First-principles data

binary-encounter-Bethe (BEB) theory on Hartree-Fock orbitals with an ωB97M-V threshold predicts that gaseous W(CO)2(NH3) (name: amminedicarbonyltungsten) (remark: not checked against measurements; Hartree-Fock's electronic state may differ from DFT's) has a maximum total EI cross section of 15.3 Å² and an energy of the electron-impact ionisation cross-section maximum of 75 eV.